SiC (P63mc) (wurtzite structure, in tension along [2-1-10], other stresses relaxed) was studied in DFT-r2SCAN, where its interatomic distance of the most elongated Si-C neighbor pair at 27.5% strain in tension equals 2.175 Å, its interatomic distance of the most elongated Si-C neighbor pair at 30% strain in tension equals 2.202 Å, its interatomic distance of the most elongated Si-C neighbor pair at 32.5% strain in tension equals 2.228 Å and its interatomic distance of the most elongated Si-C neighbor pair at 35% strain in tension equals 2.253 Å.